First-principles data

tetragonal CaPdAgGe2 in #119 | r2SCAN | mean Bader basin volume V_Bader of Ca 14.3 Å^3 | mean Bader basin volume V_Bader of Pd 21.4 Å^3 | mean Bader basin volume V_Bader of Ag 20.1 Å^3 | mean Bader basin volume V_Bader of Ge 20.8 Å^3